{"formula": "cubic elemental ruthenium (Ru)", "sg": "Fm-3m, no. 225", "case": "uniaxial strain ε_zz, z ⊥ (100), ε_xx = ε_yy = ε_xy = 0", "xc": "DFT (r2SCAN)", "remark": "run without spin, though a magnetic state lies lower at the highest stress; past the first instability in r2SCAN", "length of the most stretched Ru–Ru bond at 27% tensile strain [Å]": 3.059, "length of the most stretched Ru–Ru bond at 30% tensile strain [Å]": 3.104, "length of the most stretched Ru–Ru bond at 33% tensile strain [Å]": 3.149}
{"formula": "corundum (aluminum(III) oxide)", "case": "interstitial cobalt (Co_i), charge 0, spin 1/2, about C1 symmetry, nucleus: O with 4 Al at 1.82 to 2.22 Å and 1 Co at 1.97 Å, 1.97 Å from the atom with the most spin", "xc": "r2SCAN on HSE06 geometries", "remark": "this charge is never the stable one", "¹⁷O C_Q [MHz]": 0.96, "spin-up minus spin-down electron count in the atom's Voronoi cell [electrons]": 0.013}
{"formula": "AlN, layered hexagonal, buckling suppressed by constraint, cation-site dopants Mg (8.33%) and V (4.17%)", "case": "unstressed, disorder represented by a single Al42Mg4V2N48 quasirandom cell", "xc": "DFT (r2SCAN)", "remark": "not checked against measurements", "total energy difference with respect to the wurtzite phase [meV per formula unit]": 176.0}
{"formula": "Hf0.75Zr0.25O2 in the tetragonal P42/nmc structure with Ba replacing 6.25% of the cations, charge-balanced by vacancies on 3.12% of the O sites", "case": "unstressed, disorder represented by a single Hf23Zr7Ba2O62 quasirandom cell", "xc": "r2SCAN+rVV10", "remark": "the tetragonal cell is distorted, and is tetragonal only on average", "effective coordination number around Ba": 7.4, "mean bond length around Ba [Å]": 2.609, "effective coordination number around Hf": 6.7, "mean bond length around Hf [Å]": 2.137, "effective coordination number around Zr": 6.5, "mean bond length around Zr [Å]": 2.138}
{"formula": "the aqueous cleavage of the Hf-O bond of Hf(OH)3-OY(OH)2(H2O) (a cluster model of doped or mixed HfO2) by HF", "case": "3 further explicit waters, etchant at 1 mol/L, a path on which the metal first binds the new group", "xc": "PBE0-D3(BJ)/SMD//B3LYP-D4", "remark": "this method missed its lab check; includes the metal's uptake of water; the metal may hold too few waters; forms with a further bridge, which can be much lower, were left out", "free energy of the pre-reaction complex with respect to the isolated reactants at 25 °C [kJ/mol]": -101.9, "G(TS2) − G(separated reactants) for Hf–O bond breaking with H transfer at 25 °C [kJ/mol]": -79.2, "relative Gibbs energy of the post-reaction complex (25 °C, separated reactants as zero) [kJ/mol]": -111.1}
{"formula": "a-SiO2 with 4.1 surface OH sites per nm²", "case": "band of the O-H stretch of hydrogen-bonded OH bonded to Si (the lower in wavenumber of 2 such; one mode per cell) at the reacting site before the step O-H* + SiMe3(OMe) → O-SiMe2(OMe)* + CH4, lateral cell size 1.5 nm²", "xc": "DFT-PBEsol", "remark": "such values missed their lab check in r2SCAN+rVV10; one small patch, and a learned potential made the glass", "harmonic wavenumber [cm-1]": 3268}
{"formula": "the aqueous equilibrium [Au(C2H4O2)(OH)(H2O)2]²⁺ ⇌ [Au(C2H3O2)(OH)(H2O)2]⁺ + H⁺", "case": "ligand, in any protonation state: acetate", "xc": "ωB97M-V/C-PCM//B3LYP-D4 with no outer waters and a literature proton hydration energy", "remark": "the same calculation in ωB97M-V/SMD missed its lab check", "pK_a at 25 °C": -18.1}
{"formula": "the reaction CHC* → CH* + C* on Si/Ti-terminated Ti5Si3(0001)", "xc": "optB88-vdW//rev-vdW-DF2", "remark": "the same calculation in rev-vdW-DF2 missed its lab check; the program warned about an electronic state", "reaction barrier measured from the adsorbed reactant [eV]": 1.94}
{"formula": "hydroxylated monoclinic ZrO2(-111) surface (4.5 bridging OH/nm²)", "case": "C atom (in C12H10Co2O6; bonded to H, C and 2 Co) of reacted dicobalt hexacarbonyl tert-butylacetylene (rearranged), θ = 0.75 nm⁻²", "xc": "PBEsol ΔSCF on r2SCAN+rVV10 geometries", "remark": "not checked against measurements; other products may be lower", "core-level C 1s binding-energy shift (relative to C bonded to H, C and 2 Co in gaseous CCTBA) [eV]": -0.61}
{"formula": "amorphous Ga2O3", "case": "O atom (bonded to 3 Ga; 3.67 Å from the defect) at an O vacancy holding one H (charge -1; as H on metal; the missing O was bonded to 3 Ga; nearest metals Ga at 1.5 Å, Ga at 1.8 Å, Ga at 2.2 Å, Ga at 3.3 Å and Ga at 3.4 Å)", "xc": "HSE06 on r2SCAN geometries", "remark": "such values missed their lab check; a learned potential made the glass; metals trap two of the electrons", "C_Q(¹⁷O) [MHz]": -5.76}
{"formula": "niobium (110) surface, bare before adsorption, with 1.1 × 10¹⁴ I atoms/cm² adsorbed", "case": "reaction HI(g) → I(surface) + 1/2 H2(g), lateral cell area of 0.92 nm²", "xc": "r2SCAN+rVV10", "remark": "this method missed its lab check", "mean ΔE_rxn from zero up to this coverage [eV]": -3.21}
{"formula": "monoclinic hafnium(IV) oxide", "case": "selenium-for-oxygen substitution (Se_O), charge +3, spin 1/2, on the O site with 3 Hf at a mean 2.08 Å, about C1 symmetry, nucleus: O with 1 Se at 1.93 Å and 3 Hf at 2.17 to 2.30 Å, 1.93 Å from the atom with the most spin", "xc": "hybrid DFT (HSE06)", "remark": "this charge is never the stable one", "smallest-magnitude principal value of the ¹⁷O hyperfine tensor [MHz]": -2.77, "oxygen-17 hyperfine interaction tensor eigenvalue with the middle absolute value [MHz]": -4.89, "largest-magnitude principal value of the ¹⁷O hyperfine tensor [MHz]": -79.8, "core correction A_1c to the ¹⁷O Fermi-contact hyperfine coupling [MHz]": 20.6}